1. PdCuAsO [No. 129], +0.75% isotropic strain within the (001) plane: SevenNet-l3i5 (machine-learned potential) mean atomic volume 17.2 Å3/atom
2. Sc4Li3Zn [P4/mmm]: PBEsol mean atomic volume 19.8 Å3/atom
3. Ti5Pb [No. 65]: PBEsol mean atomic volume 17.7 Å3/atom
4. GeTiO3 [P4mm], at 8 GPa: r2SCAN mean atomic volume 11.5 Å3/atom
5. Pb2ErNbO6 [Fm-3m]: MACE-MPA-0 (machine-learned potential) mean atomic volume 14.9 Å3/atom
6. Nb2Fe3Ni [No. 166], parallel spins: AM05 mean atomic volume 12.5 Å3/atom
7. TaTi3 [No. 139]: TPSS mean atomic volume 17.2 Å3/atom
8. HfZrCu2Ga2 [No. 187], uniaxially strained by -1% along [0001]: BEEF-vdW mean atomic volume 16.6 Å3/atom
9. Zr4N [Pm-3m]: PET-OMat-S (machine-learned potential) mean atomic volume 19.0 Å3/atom
10. AgZnPS2O2 [No. 5]: MACE-MPA-0 (machine-learned potential) mean atomic volume 18.4 Å3/atom
11. Fe3NiN4 [No. 215]: r2SCAN mean atomic volume 9.4 Å3/atom
12. HfTaSnTe6 [P3m1], +3% uniaxial strain along [1-100]: rev-vdW-DF2 mean atomic volume 30.1 Å3/atom